formula & symmetry & system & method & remark & result \\
\hline
α-Al$_2$O$_3$ & - & complex formed by a vacant oxygen site and hafnium at the aluminum position, charge -3, atom: O with 2 Al at 1.74 to 1.80 Å and 1 Hf at 2.17 Å, 2.2 Å from the defect & DFT (r2SCAN) & - & Bader charge of O (ground state) -1.61 e; change in the Bader charge of O (from the perfect crystal) 0.06 e \\
the Σ13 (510)[001] symmetric tilt grain boundary in fcc Au & - & - & PBEsol+SOC + Landauer transport & the same calculation in r2SCAN missed its lab check & specific resistance 0.206 fΩ m²; mean electron reflection probability 15.3 %; Landauer conductance per area 0.7443 ×10¹⁵ S/m² \\
S at the Σ9 (114)[1-10] symmetric tilt grain boundary in bcc W & - & interstitial, 2.35 solute atoms per nm² & PBEsol+SOC + Landauer transport & the same calculation in r2SCAN missed its lab check on pure metals' clean boundaries; may not be converged & specific resistance added to the clean boundary's 0.21 fΩ m²; specific resistance 1.81 fΩ m²; mean electron reflection probability 59.4 %; Landauer conductance per area 0.3281 ×10¹⁵ S/m² \\
amorphous In-Ga-Zn oxide (In:Ga:Zn = 2:1:3) & - & Ga atom (neighbours O at 1.82, 1.82, 1.87 and 1.91 Å; nearest metal Ga at 2.89 Å; 2.25 Å from the defect) at interstitial H (charge +1; as a hydroxyl; nearest metals Ga at 2.2 Å, Zn at 2.4 Å, Zn at 2.6 Å, Ga at 2.9 Å and In at 2.9 Å) & HSE06 on r²SCAN geometries & such values missed their lab check; a learned potential made the glass & quadrupole coupling C_Q of ⁷¹Ga -21.2 MHz; field-gradient asymmetry η 0.24 \\
bare (001) surface of C54-TiSi$_2$ & - & N atom (bonded to 2 C and Ti, and to Ti of the surface; one of 2 alike) of intact adsorbed Ti(NMe2)4, areal coverage of 0.64 per square nanometer & r²SCAN+rVV10 & the thin slab distorts; the surface is metastable, as it has a lower form; partly dissociated, with a bond stretched by over 18% & bond length N-C 1.47 Å; bond length N-Ti 2.33 Å; bond length N-Ti (to the surface) 2.08 Å; height above the adsorbate-free surface's top heavy atom 2.2 Å \\
HfZrO$_4$ (hafnium zirconium oxide) & Pc & complex formed by yttrium at the zirconium position and carbon at the oxygen position, polar orthorhombic phase, Hf and Zr in alternate (001) planes, charge +2, spin 1/2, on the O site with 2 Hf and 2 Zr at a mean 2.19 Å, about C1 symmetry, nucleus: Zr with 6 O at 2.06 to 2.19 Å and 1 C at 2.34 Å, 2.34 Å from the atom with the most spin & hybrid DFT (HSE06) & - & net f spin on the atom (in its PAW sphere) 0.001 electrons \\
HBr adsorbed on GaN(10-10), with one NH2 on each top Ga and one H on each top N & - & coverage 1.01 per nm², intact & r²SCAN+rVV10 & at best metastable, as a reacted form is lower in r2SCAN+rVV10 & deformation energy of the surface 0.01 eV; deformation energy of the adsorbate 0.00 eV; interaction energy of the deformed adsorbate and surface -0.28 eV; nonlocal dispersion term of the adsorption energy -0.13 eV; zero-point energy change on adsorption 0.04 eV; highest harmonic wavenumber of the adsorbate 2551 cm-1 \\
TaC (tantalum carbide) & Fm$\bar{3}$m & free-standing 1.27 nm diameter [110] nanowire, Ta$_{18}$C$_{18}$ per period, 36 atoms in total & DFT (r2SCAN) & - & share of the bulk's bonds lost in the ideal cut (bonds of up to 2.68 Å) 17 %; share of undercoordinated atoms in the ideal cut 50 % \\
N2 O1 Si2 & Cmc2$_1$ & sinoite, c < b < a, (001) plane sheared along [010], other stress components allowed to relax & DFT (r2SCAN) & not checked against measurements & engineering shear strain at the peak stress 22.8 % \\
amorphous In-Ga-Zn oxide (In:Ga:Zn = 3:1:2) & - & O atom (neighbours Zn at 1.95 Å (which has 4 O), In at 2.13 Å (5 O), In at 2.16 Å (5 O), In at 2.17 Å (6 O); 2.59 Å from the defect) at an O vacancy (charge 0; the missing O was bonded to 4 In; nearest metals In at 2.0 Å, In at 2.1 Å, In at 2.2 Å, In at 2.6 Å and Ga at 3.5 Å) & LAK on r²SCAN geometries & such values missed their lab check; a learned potential made the glass; includes a lasting rearrangement of the glass & quadrupole coupling C_Q of ¹⁷O 2.04 MHz; field-gradient asymmetry η 0.80 \\
cleavage of the Si–Br bond in SiH$_2$(SiH$_3$)–Br (a cluster model of halogen-etched silicon) by HF in aqueous solution & - & with 3 extra explicit water molecules and 1 M etchant, via an associative route & PBE0-D3(BJ)/SMD//B3LYP-D4 & this method missed its lab check; the change with temperature is unreliable; rough, as its top isn't a saddle & log10 of the Eyring rate per bond in s⁻¹ (80 °C, 1 mol/L of etchant) 7.0 \\
single nickel adatom supported on monolayer PtS$_2$ in the 1T phase & - & - & HSE06//r²SCAN+rVV10 & the same calculation in r2SCAN+rVV10 missed its lab check on barriers & hopping diffusion barrier in the easiest direction 0.182 eV \\
fluorinated m-HfO$_2$(001) with 7.6 bridging F/nm² & - & C atom (bonded to O and 2 C) of intact adsorbed hexafluoroacetylacetone (enol), areal coverage of 0.95 per square nanometer & PBEsol ΔSCF on r²SCAN+rVV10 geometries & not checked against measurements; one of several forms of this termination; the surface is metastable, as it has a lower form; at best metastable, as a reacted form is lower & core-level C 1s binding-energy shift (relative to C bonded to O and 2 C in gaseous Hhfac, 1.23, 1.43 and 1.54 Å from its heavy neighbours) -2.09 eV \\
zircon-type ZrSiO$_4$ & - & carbon at the oxygen position & DD-RSH-CAM & this charge state isn't settled & distance from the C atom to its nearest neighbour, Si (charge -1) 1.76 Å; displacement of the C atom from the lattice site (charge -1) 0.05 Å; distance from the C atom to its nearest neighbour, Si (charge -2) 1.72 Å; displacement of the C atom from the lattice site (charge -2) 0.05 Å \\
otherwise H-covered Ge(001)-2×1 & - & reaction P(SiH3)3(g) → P(SiH3)2* + SiH3* (dissociative adsorption) at the two atoms of one dimer (bare Ge and bare Ge), 2.56 nm² cell & HSE06-D3(BJ)//r²SCAN+rVV10 & not checked against measurements & adsorption energy before reaction (negative if bound) -1.71 eV; reaction energy (from the separated reactants to the product) -2.42 eV \\
quartz-type GeO$_2$ & - & nitrogen at the oxygen position, net magnetization 2 μB (q = +1), 1 μB (q = 0) & DFT (r2SCAN) & the same atoms are lower as another defect & mass-weighted displacement ΔQ between the charge states (+1/0) 4.00 amu^½ Å; largest displacement of an atom between the charge states (+1/0) 0.40 Å \\
the second transition state in the aqueous cleavage of the Ge-Ge bond of Ge(GeH3)(OH)2-GeH3 (a cluster model of germanium) by OH⁻ & - & no further explicit waters, etchant at 1 mol/L, associative path; at this point: Ge-Ge breaks & B3LYP-D4/C-PCM & - & Ge-Ge distance (bond to the leaving group) 3.200 Å; magnitude of the imaginary frequency 67 cm-1 \\
a-InZnO (In:Zn = 2:1) & - & Zn atom (bonded to 4 O; 3.10 Å from the defect) at an O vacancy holding one H (charge +1; as H on metal; the missing O was bonded to 3 In; nearest metals In at 2.1 Å, In at 2.2 Å, In at 2.5 Å, Zn at 3.1 Å and Zn at 3.1 Å) & LAK on r²SCAN geometries & such values missed their lab check; a learned potential made the glass; the sign means little, as η is near 1 & quadrupole coupling C_Q of ⁶⁷Zn -19.1 MHz \\
reconstructed OH-terminated amorphous InGaZnO$_4$ after substitution of OH by F at an areal density of 6.9 nm⁻² & - & recoil ejection of GaF from the surface, kick along the outward normal to the group GaF as a whole with ligands that it shared with its neighbours, which has 3 Ga-O, 1 Ga-F and 1 F-In bonds to the surface and whose Ga lies 1.70 Å below the highest atom, 1.16 nm² cell at 0 K & DFT (r2SCAN) & a learned potential made the glass & mean length of its Ga-O bonds to the surface (before the kick) 1.92 Å; length of its Ga-F bond to the surface (before the kick) 1.92 Å; length of its F-In bond to the surface (before the kick) 2.14 Å; Ga-F bond length within the group (before the kick) 1.93 Å; total Bader charge of the group (before the kick) 1.25 e; Bader charge of the kicked Ga (before the kick) 1.98 e \\
a-GaZnO (Ga:Zn = 1:2) & - & O atom (bonded to 1 Ga and 3 Zn; 3.72 Å from the defect) at an O vacancy (charge +2; the missing O was bonded to 1 Ga and 2 Zn; nearest metals Zn at 1.8 Å, Ga at 1.9 Å, Zn at 2.2 Å, Ga at 3.1 Å and Zn at 3.4 Å) & HSE06 on r²SCAN geometries & such values missed their lab check; a learned potential made the glass; includes a lasting rearrangement of the glass & quadrupole coupling C_Q of ¹⁷O 2.74 MHz \\
Al$_2$O$_3$ (amorphous) on WSe$_2$ (monolayer) & - & O atom (bonded to 2 Al at 1.71 to 1.75 Å with an angle of 132°; 0.0 Å from the defect's centre; 1.3 Å into the amorphous Al2O3 from the interface) at an O dangling bond (backed by two Al) (charge -1; 1.3 Å into the amorphous Al2O3 from the interface) in a stack & PBEsol ΔSCF on HSE06+D3(BJ) geometries & atoms' shifts narrowly missed their lab check; one small model of the interface & core-level O 1s binding-energy shift (relative to the same atom without the defect) -3.47 eV; initial-state part of the O 1s shift (relative to the same atom without the defect) -2.84 eV; final-state (screening) part of the O 1s shift (relative to the same atom without the defect) -0.63 eV \\
zincblende ZnS & - & sulfur-on-zinc antisite, net magnetization 0 μB (q = +2), 1 μB (q = +1) & HSE06 + one-dimensional multiphonon theory & the spin is unsure; a lower electronic state was found; depends on where the coupling is taken; such values missed their lab check badly, and real capture can be far faster & direct multiphonon capture cross-section at 300 K (hole capture at charge +1) 2e-17 cm²; direct multiphonon capture cross-section at 150 K (hole capture at charge +1) 3.4e-19 cm²; direct multiphonon capture cross-section at 450 K (hole capture at charge +1) 9.3e-17 cm²; direct multiphonon capture coefficient at 300 K (hole capture at charge +1) 2.3e-10 cm³/s; activation energy of the capture cross-section near 300 K (hole capture at charge +1) 0.12 eV \\
diffusion of the interstitial O along the coincidence interface of RuAl(110) with Ta-terminated WC-type TaN(0001) & - & matched at 6:10 surface cells, rotated by 24.7°, TaN strained by 1.6% and -0.5% & DFT (r2SCAN) & this method missed its lab check; an idealized interface & segregation energy from the same defect in bulk RuAl (negative if bound) -1.70 eV \\
2H-WSe2 (P63/mmc) with P on 2.08% of the Se sites (6.7×10²⁰ cm⁻³) & - & bulk layered crystal, periodic array of neutral dopants, at the undoped r2SCAN+rVV10 lattice, no spin-orbit coupling & r²SCAN on r²SCAN+rVV10 geometries & the same calculation in HSE06 missed its lab check; the sampled k-points may miss some valleys & optical effective mass (undoped host with as many holes in jellium) 0.860 m_e; unscreened plasma energy (undoped host with as many holes in jellium) 1.04 eV \\
acid hydrolysis of the Ta–O bond in the Ta$_2$O$_5$ cluster model TaO(OH)$_2$-OTaO(OH)$_2$ by aqueous H$_3$O⁺ & - & 3 additional explicit water molecules, 1 M etchant, hydrolysis & B3LYP-D4/C-PCM & this method missed its lab check; the metal has fewer neighbors than in many solids, so may react far more easily than its film; the metal may hold too few waters; ωB97M-V's barriers on metals are below measured ones; forms with a further bridge, which can be much lower, were left out & Gibbs energy rise at 25 °C (between the two points that set ωB97M-V's barrier) 60.0 kJ/mol \\
clean Ir(111) & - & band of the antisymmetric C-H stretch of CH3 bonded to N (2 modes per cell) at the reacting site after the step SiMe3* → SiMe2* + Me* (earlier: SiMe3(NMe2) dissociates at its bond to NMe2), in-plane cell area of 1.0 nm² & DFT (PBEsol) & such values missed their lab check in r2SCAN+rVV10; the product may have lower forms & harmonic wavenumber (intensity-weighted mean) 2995 cm-1 \\
Al2SiO5 on GaN(0001) & - & N atom (bonded to 4 Ga at 1.92 to 2.00 Å; 2.0 Å from the defect's centre; 1.5 Å into the GaN from the interface at the Ga face (0001) of GaN) at a Ga dangling bond (backed by three N) (charge 0; spin moment 1 μB; 0.8 Å into the GaN from the interface at the Ga face (0001) of GaN) in a stack & PBEsol ΔSCF on HSE06 geometries & atoms' shifts narrowly missed their lab check; one small model of the interface & initial-state part of the N 1s shift (relative to the same atom without the defect) 0.18 eV; final-state (screening) part of the N 1s shift (relative to the same atom without the defect) -0.16 eV \\
amorphous In-Ga-Zn oxide (In:Ga:Zn = 1:3:6) & - & Zn atom (bonded to 4 O at 1.88 to 2.13 Å), defect-free, quenched sample 6 & DFT (r2SCAN) & such values missed their lab check; a learned potential made the glass & quadrupole coupling C_Q of ⁶⁷Zn 31.5 MHz; field-gradient asymmetry η 0.70 \\
(101)-oriented alpha-cristobalite SiO$_2$ with a silanol number of 4.9 OH/nm2 (all single silanols) & - & reaction Zn-O-H* + SiCl4 → Zn-O-SiCl3* + HCl (next cycle's ligand exchange; following O-H* + ZnMe2 → O-ZnMe* + CH4 and then O-ZnMe* + H2O → O-Zn(OH)* + CH4; the grafted Zn is bonded to one O and one OH of the surface), in-plane supercell area of 1.63 nm² & HSE06-D3(BJ)//r²SCAN+rVV10 & not checked against measurements & adsorption energy before reaction (negative if bound) -0.53 eV; reaction energy (from the separated reactants to the separated products, at the best site found) -0.77 eV \\
amorphous mixed oxide of indium, gallium and zinc in the atomic proportions 5:1:3 & - & O atom (neighbours Ga at 1.85 Å (which has 4 O), Zn at 2.04 Å (4 O), In at 2.11 Å (5 O), Zn at 2.26 Å (4 O); 3.52 Å from the defect) at an O vacancy (charge +2; the missing O was bonded to 1 In, 1 Ga and 1 Zn; nearest metals Ga at 1.8 Å, Zn at 2.1 Å, In at 2.4 Å, Zn at 3.3 Å and In at 3.4 Å) & LAK ΔSCF on r²SCAN geometries & not checked against measurements; a learned potential made the glass; without the cell's charged background, about 0.2 eV higher per unit of positive charge & core-level O 1s binding-energy shift (relative to its element's mean in the defect-free film) 0.45 eV \\
a-InZnO (In:Zn = 5:1) & - & In atom (bonded to 5 O and 1 H; to 6 O without the defect; 2.12 Å from the defect) at an O vacancy holding one H (charge +1; as H on metal; the missing O was bonded to 3 In and 1 Zn; nearest metals In at 2.1 Å, In at 2.2 Å, In at 2.6 Å, Zn at 3.3 Å and In at 3.4 Å) & DFT (r2SCAN) & not checked against measurements; a learned potential made the glass; without the cell's charged background, about 0.2 eV higher per unit of positive charge; with the core hole its sign may differ & initial-state In 1s binding-energy shift (relative to its element's mean in the defect-free film) -0.07 eV; initial-state In 1s binding-energy shift (relative to the same atom without the defect) 0.32 eV \\
hexagonal La$_2$O$_3$ & P$\bar{3}$m1 & carbon at the lanthanum position, M$_{tot}$ = 0 μ_B at q = -1, M$_{tot}$ = 1 μ_B at q = -2, metastable state at q = -1 & DD-r²SCAN & it has rearranged away from the named sites; one charge is never the lowest (negative U); the same atoms are lower as another defect; the host also self-traps holes; such values missed their lab check & vertical emission energy if radiative (hole capture at charge -2) 3.39 eV \\